Computed values

- Cl6Na3V (P21/c, #14): DFT (PBE) computed band gap Eg 0.12 eV
- ZrB (Cmcm): DFT (r2SCAN) formation energy per atom -0.73 eV atom⁻¹